Computed values

- LiSr2GaAs2F2 (space group P-4m2): r2SCAN meta-GGA magnetization M 0.00 μB/atom
- Ni2BiS (space group Pmma): r2SCAN meta-GGA magnetization M 0.00 μB/atom
- WCo3 (space group No. 187): r2SCAN meta-GGA magnetization M 0.00 μB/atom
- LiBrO4 (space group No. 82): r2SCAN+rVV10 magnetization M 0.00 μB/atom
- Ca2PbSnTe4 (space group No. 166): r2SCAN meta-GGA magnetization M 0.00 μB/atom
- NpNbO4 (space group C2/c): r2SCAN meta-GGA magnetization M 0.00 μB/atom
- ordered ZnSe0.8S0.2 (space group No. 160): r2SCAN+rVV10 magnetization M 0.00 μB/atom
- NaInSe2 (space group No. 166): r2SCAN+rVV10 magnetization M 0.00 μB/atom